Calculated properties

formula; symmetry; theory; elastic stiffness c44 [GPa]; Voigt-Reuss-Hill Poisson ratio ν_VRH; polycrystalline longitudinal elastic wave velocity v_l [km/s]; S-wave velocity of the polycrystalline material [km/s]; Debye temperature (elastic) [K]
Ta2BP; P63/mmc; PET-OMAD-S (machine-learned potential); 199.5; 0.235; 5.742; 3.379; 465.1